First-principles data

r2SCAN+rVV10 gives the reaction Si-C + HBr → Si-Br + H-C of one molecule with one Si-C bond in amorphous Si42C10O64 cell representing H-free SiOC with 9 at.% C (product end of the path, representative 1.89 Å Si–C bond, Si with 3 O and 1 C, departing C with 4 Si at 107°, 114° and 117° to the bond) (remark: the glass is a bond-switching model; the molecule splits at another bond first) a Si–C distance for the scissile bond (attacked to departing atom) of 3.08 Å, a distance between the attacked Si and the Br of the molecule of 2.32 Å, a distance between the Br of the molecule and the transferred H of 2.58 Å and a distance d(C–H) between the leaving and transferred atoms of 1.08 Å.